DFT results

OH-terminated amorphous SiO2 (4.1 OH nm⁻²), surface O atom (bonded to Si, and to Ta of the adsorbate; 0.4 Å below the adsorbate-free surface's top heavy atom; one of 3 alike) beside the adsorbed product of the step O-H* + (O)2TaCl3* → (O)3TaCl2* + HCl (earlier: TaCl5 binds at O-H and loses Cl as HCl, then the grafted group loses Cl as HCl to another O-H), at a coverage of 0.69/nm² | r2SCAN+rVV10 (remark: one small patch, and a learned potential made the glass; the surface is metastable, as it has a lower form; the product may have lower forms) | d_O-Si 1.65 Å | surface–adsorbate O–Ta bond length 1.93 Å